DFT results

compound, space group, system, functional, remark, result
polar orthorhombic (Pca21) HfO2 with Y on 6.25% of the cation sites and Ta on 6.25% of the cation sites, -, "(001) film at 0% biaxial strain, one quasi-random Hf28Y2Ta2O64 cell, uniform polarization reversal with the polar and spacer layers swapping roles", r2SCAN meta-GGA, the same calculation in r2SCAN+rVV10 missed its lab check; real films switch at far lower fields, intrinsic coercive field from the path's steepest slope (forward) 14.9 MV/cm; intrinsic coercive field from the path's steepest slope (backward) 13.4 MV/cm
gas-phase dissociative electron attachment e⁻ + P(NEtMe)2(OH) → P(NEtMe)2 + OH⁻, -, -, ωB97M-V//ωB97X-D3(BJ), not checked against measurements, thermochemical threshold energy at 0 K 2.48 eV
tetragonal AlTi, P4/mmm, "unsupported (111) film with a thickness of 3.01 nm, made, 13 atomic layers thick, transport along [11-2] at 300 K, indices refer to the four-atom unit cell", PBEsol on rescaled r2SCAN geometries, not checked against measurements; functionals differ widely on its moments, ballistic conductance per width 19.3 G₀/nm; ballistic conductance per cross-sectional area 0.500 ×10¹⁵ S/m²; ratio to the bulk's ballistic conductance per area 0.595; ratio to the bulk's conductivity (at the same constant relaxation time) 0.367; share of the ballistic conductance in the majority spin channel 52 %
the reactant complex of the gas-phase ligand exchange Ti(CH3)Cl3 + AlH(CH3)2 → TiH(CH3)Cl2 + Al(CH3)2Cl, -, singlet, PW6B95-D3(BJ)//ωB97X-D3(BJ), not checked against measurements, enthalpy at 298 K relative to the separated reactants -54.3 kJ/mol
"hydroxylated β-Ga2O3(010) (5.8 terminal OH/nm², 5.8 bridging OH/nm²)", -, "N atom (in C6H18N3Zr; bonded to 2 C and Zr; one of 2 alike) of the adsorbed product of the step O-H* + Zr(NMe2)4 → O-Zr(NMe2)3* + HNMe2, coverage = 0.73/nm2", r2SCAN+rVV10, the product may have lower forms, shortest bond length N-C 1.44 Å; longest bond length N-C 1.45 Å; bond length N-Zr 2.07 Å; height above the adsorbate-free surface's top heavy atom 1.7 Å
hexagonal SiC, P6_3mc, "primary knock-on carbon atom, 4H, [-1 0.52 0.48 0.73] PKA from one of the symmetry-inequivalent sites, CN = 4 (Si), 192-atom box, 0 K, 45° off a NN direction, impact parameter b = 0.9 Å for Si at 4.3 Å downrange", r2SCAN molecular dynamics, not checked against measurements, "threshold displacement energy (for any lasting damage) 26.0 eV; threshold displacement energy (for a Frenkel pair, not necessarily of the struck atom) 26.0 eV"
"SiH2Cl2* → SiHCl2* + H* on Co-precovered, Si-terminated CoSi2(111) (5.4 Co/nm²)", -, slab cell with a surface area of 1.12 nm², r2SCAN+rVV10//rev-vdW-DF2, the same calculation in rev-vdW-DF2 missed its lab check on clean surfaces' barriers; may include the slab's own magnetism, reverse activation barrier from the separately adsorbed products 0.28 eV; energy of the transition state relative to the gas-phase reactant -2.44 eV
"H_i defect in amorphous In-W oxide, cation ratio In:W = 5:1", -, 165-atom model no. 1, r2SCAN + transition-state theory, "a learned potential made the glass; the activation energy is too high, to judge by measurements on In-Ga-Zn oxides", "log10 of the defect's diffusivity in cm²/s (at 100 °C, Fermi level at the conduction band minimum, with trapping at charge -1) -19.2; log10 of the defect's diffusivity in cm²/s (at 200 °C, Fermi level at the conduction band minimum, with trapping at charge -1) -15.3; log10 of the defect's diffusivity in cm²/s (at 300 °C, Fermi level at the conduction band minimum, with trapping at charge -1) -12.8; log10 of the defect's diffusivity in cm²/s (at 400 °C, Fermi level at the conduction band minimum, with trapping at charge -1) -11.1"